Calculated properties

L12 TaRh3 by OFR2 -> net magnetic moment 0.0 μB/atom